HSE06 with spin-orbit coupling where it matters, at 300 K gives the magnesium tantalum nitride Mg2TaN3 (Cmc21, #36) a density-of-states mass of the electrons in HSE06 of 1.18 mₑ.

DFT-r2SCAN predicts that Cs3O4 (Fdd2, #43) has a volume of 25.2 Å³ per atom.

r2SCAN+rVV10 gives the (11-26) surface of Pb2SeS (R-3m) a surface energy of 0.47 J/m².

DFT-r2SCAN gives the yttrium aluminum selenide YAlSe3 (Pm, #6) a density of 4.12 g/cm³, an energy above competing phases of 16 meV/atom and a cohesive energy of 4.65 eV/atom.

the study of a defect (r2SCAN, against HSE06's band edges) gives substitutional Fe on the Ge site in GaGeO3 (P-31m, #162) a defect's formation energy in mid-gap, under the growth that favours it of 1.87 eV.

DFT-r2SCAN gives Li5Bi intermetallic (P-3m1, #164) an elongation of the equilibrium shape of 1, a flatness of the equilibrium shape of 1.083, a share of the equilibrium shape on its main form of face of 24 %, a mean surface energy of the equilibrium shape of 0.54 J/m², a formation energy of a 5 nm particle of -0.322 eV per atom and a sphericity of the equilibrium shape of 0.96.

G0W0@r2SCAN, before the exciton predicts that ZrSiO4 (I41/amd) has a theoretical band gap by G0W0, before the exciton of 7.30 eV.

DFT-r2SCAN gives a (511)-oriented IrPS surface (P213, #198) (remark: may be polar) a surface energy of 2.02 J/m².

r2SCAN+rVV10 predicts that CaPdIn4 intermetallic (Cmcm, #63) has an elongation of the equilibrium shape of 1.03, a flatness of the equilibrium shape of 1.01, a share of the equilibrium shape on its main form of face of 33 %, a mean surface energy of the equilibrium shape of 0.96 J/m², a formation energy of a 5 nm particle of -0.358 eV per atom and a sphericity of the equilibrium shape of 0.96.

DD-r2SCANH with spin-orbit coupling predicts that Cd2Se3TeZn2 (C2, #5) has a theoretical band gap of 1.90 eV.

r2SCAN+rVV10 gives Ag8Cu8ReSe32Sn7Zn8 (I-4, #82) (remark: the magnetic order is undecided) a net magnetic moment of 0.02 μB per atom.

DFT-r2SCAN gives Cd16MnN32Si15 (P1, #1) a bulk modulus of 187 GPa.